Compound & Symmetry & Method & Result \\
\hline
NbO(AsO4) & Pna21 & r2SCAN meta-GGA & elastic constant C$_{44}$ 67.7 GPa; elastic constant C$_{55}$ 30.0 GPa; elastic constant C$_{66}$ 21.5 GPa \\
CaMg$_{4}$Ga$_{2}$ & Cmmm & r2SCAN meta-GGA & E$_{f}$ -0.25 eV atom⁻¹ \\
YSi$_{3}$N$_{5}$ & P2$_{1}$2$_{1}$2$_{1}$ & r2SCAN meta-GGA & m*$_{DOS}$ (electrons) 4.5 mₑ; CB effective density of states at 300 K 2.4e+20 per cm³; energy of the next conduction band above the lowest one 0.00 eV; hole eff. mass 4.9 mₑ; m*$_{DOS}$,h 8.8 mₑ; N$_{V}$ (300 K) 6.5e+20 per cm³ \\
Ca$_{2}$Au$_{3}$In$_{4}$Ge$_{2}$ & Cmmm & r2SCAN meta-GGA & avg. Bader vol. (Ca) 15.4 Å³; avg. Bader vol. (Au) 28.6 Å³; avg. Bader vol. (In) 21.7 Å³; avg. Bader vol. (Ge) 27.2 Å³ \\
trineptunium octoxide & Cmmm & r2SCAN+U & avg. Bader vol. (Np) 14.7 Å³; avg. Bader vol. (O) 15.2 Å³ \\
SrMg$_{4}$AgZn$_{2}$ & R$\bar{3}$m & r2SCAN meta-GGA & imaginary part of the interband dielectric function at 0.5 eV 75; imaginary part of the interband dielectric function at 0.75 eV 55; imaginary part of the interband dielectric function at 1 eV 43; imaginary part of the interband dielectric function at 1.25 eV 30; imaginary part of the interband dielectric function at 1.5 eV 28; imaginary part of the interband dielectric function at 2 eV 18 \\
CuAu$_{8}$In$_{2}$ & Immm & r2SCAN meta-GGA & DOS(E$_{F}$) 0.31 per eV per atom \\
LaGa2 & I41/amd & r2SCAN meta-GGA & ħω_p 3.87 eV; root-mean-square Fermi velocity 4.97 ×10⁵ m/s; interconnect figure of merit ρλ 16.8 ×10⁻¹⁶ Ω m²; minimum plasma energy ħω_p 3.69 eV; maximum plasma frequency 3.95 eV; resistivity × MFP along the best axis 16.5 ×10⁻¹⁶ Ω m² \\
LaInBi2 & P4/mmm & r2SCAN+rVV10 & avg. Bader vol. (La) 23.7 Å³; avg. Bader vol. (In) 27.3 Å³; avg. Bader vol. (Bi) 33.6 Å³ \\
ZnIr$_{2}$B$_{2}$ & I4/mmm, #139 & r2SCAN meta-GGA & imaginary part of the interband dielectric function at 0.5 eV 33; imaginary part of the interband dielectric function at 0.75 eV 26; imaginary part of the interband dielectric function at 1 eV 18; imaginary part of the interband dielectric function at 1.25 eV 15; imaginary part of the interband dielectric function at 1.5 eV 11; imaginary part of the interband dielectric function at 2 eV 10 \\
silver selenate & I$\bar{4}$2m & r2SCAN meta-GGA & avg. Bader vol. (Ag) 19.5 Å³; avg. Bader vol. (Se) 8.2 Å³; avg. Bader vol. (O) 15.3 Å³ \\
ZrTaCr$_{4}$ & F$\bar{4}$3m & r2SCAN meta-GGA & Zr 4d PDOS per atom integrated over occupied states 3.1; E$_{F}$-referenced center of mass of the occupied Zr 4d partial DOS -2.14 eV; Ta 5d PDOS per atom integrated over occupied states 3.9; E$_{F}$-referenced center of mass of the occupied Ta 5d partial DOS -2.09 eV; Cr 3d PDOS per atom integrated over occupied states 5.2; E$_{F}$-referenced center of mass of the occupied Cr 3d partial DOS -1.90 eV \\
C$_{16}$H$_{12}$N$_{2}$S$_{2}$ & P2$_{1}$/m & r2SCAN+rVV10 shifted to the HSE06 gap & index of refraction at 48° to the a-axis for a wavelength of 589 nm 1.70; refractive index for 589 nm light polarised parallel to the b-axis 2.42; refractive index at 589 nm at 28° to the c axis 2.59 \\
Ba2PdRhO6 & C2/m & HSE06 hybrid DFT & theoretical bandgap 0.74 eV \\
Y$_{2}$Au$_{2}$Si$_{3}$ & Cmcm & r2SCAN meta-GGA & ⟨q$_{Bader}$⟩(Y) 1.67 e; ⟨q$_{Bader}$⟩(Au) -1.00 e; ⟨q$_{Bader}$⟩(Si) -0.45 e \\
Cs$_{6}$OS$_{2}$ & P2$_{1}$/c & r2SCAN+rVV10 & hole effective mass at 11° from the a axis 2.8 mₑ; hole mass 11° off the ab-plane normal 4.1 mₑ; hole effective mass along the b axis 4.6 mₑ \\
AgTeO$_{4}$ & P$\bar{1}$ & r2SCAN meta-GGA & VB1–VB2 splitting in the spin channel of the VBM 0.44 eV \\
La$_{3}$RhTe$_{2}$ & I4/mmm & r2SCAN+rVV10 & bare conduction-electron plasma energy E$_{p}$ 2.90 eV; lowest bare plasma energy over all polarisations 1.45 eV; energy of the lowest-lying plasmon 1.26 eV; optical transparency window width ΔE above the plasmon 0.00 eV; solar absorptivity of the opaque material 66 %; luminous transmittance of a 10 nm thick film 57 % \\
Ti$_{8}$WSn$_{2}$ & Immm & r2SCAN meta-GGA & zz component of the W electric-field-gradient tensor in its principal axis system -37.6 ×10²¹ V/m²; η$_{Q}$(W) 0.16; zz component of the Sn electric-field-gradient tensor in its principal axis system 4.60 ×10²¹ V/m²; η$_{Q}$(Sn) 0.90 \\
LaAg$_{3}$Ga & Cm & r2SCAN meta-GGA & imaginary part of the interband dielectric function at 3 eV 10; imaginary part of the interband dielectric function at 5 eV 6.3 \\
ordered Zr$_{0.5}$Ti$_{0.5}$CoSb & Pm & r2SCAN meta-GGA & Sb 5s PDOS per atom integrated over occupied states 1.5; antimony 5s band centre (filled states only, valence band top at zero) -9.88 eV; Sb 5p PDOS per atom integrated over occupied states 3.7; antimony 5p band centre (filled states only, valence band top at zero) -3.37 eV \\
Ca$_{2}$HgTe$_{4}$O$_{10}$Cl$_{2}$ & P$\bar{1}$ & r2SCAN meta-GGA & zz component of the Ca electric-field-gradient tensor in its principal axis system 2.83 ×10²¹ V/m²; η$_{Q}$(Ca) 0.53; Ca quadrupolar coupling constant C$_{Q}$ (absolute value) 2.79 MHz; Ca NQR frequency ν$_{NQR}$ (highest line) 0.580 MHz; zz component of the Cl electric-field-gradient tensor in its principal axis system 6.63 ×10²¹ V/m²; η$_{Q}$(Cl) 0.36 \\
ScMg8Pt6 & R-3 & r2SCAN meta-GGA & G 40.9 GPa; Young's modulus 107 GPa; Poisson's ratio (μ) 0.31; theoretical density 8.38 g/cc; bulk modulus (K) 96.3 GPa; universal elastic anisotropy (A$_{U}$) 0.04 \\
YPtAl11 & C2/m & r2SCAN meta-GGA & ħω_p 5.88 eV; root-mean-square Fermi velocity 7.21 ×10⁵ m/s; interconnect figure of merit ρλ 11.0 ×10⁻¹⁶ Ω m²; minimum plasma energy ħω_p 4.83 eV; maximum plasma frequency 6.82 eV; resistivity × MFP along the best axis 8.51 ×10⁻¹⁶ Ω m² \\